Simulation summary

CuSrP2O7 [P2_1/c]
functional: r2SCAN meta-GGA
band-gap shift per unit pressure: -4.6 meV/GPa
calculated ∂E_g/∂(ln V): 0.33 eV
calculated derivative of the smallest direct gap with respect to ln V: 0.30 eV
d ln μ/d ln V of the magnetic moment μ: 0.01
hydrostatic bulk modulus: 71.6 GPa

ZnRuCl6 [C2/m]
functional: r2SCAN+rVV10
formation enthalpy: -0.99 eV atom⁻¹

Ti2LiNa3Se6 [C2/m]
functional: r2SCAN meta-GGA
electron density-of-states effective mass: 7.1 m₀
effective conduction band density of states (300 K): 4.7e+20 cm^-3
energy difference between the first and second conduction bands: 0.00 eV
effective mass of a hole (m*_h): 0.54 m₀
valence band DOS mass: 0.96 m₀
effective DOS N_v (T = 300 K): 2.3e+19 cm^-3

Cs3SeO4F [I4/mcm]
functional: r2SCAN meta-GGA
Cs 5p PDOS per atom integrated over occupied states: 5.9
centroid of the occupied Cs 5p PDOS (E_VBM = 0): -5.78 eV
Se 4p PDOS per atom integrated over occupied states: 1.4
centroid of the occupied Se 4p PDOS (E_VBM = 0): -4.59 eV
O 2p PDOS per atom integrated over occupied states: 5.0
centroid of the occupied O 2p PDOS (E_VBM = 0): -1.57 eV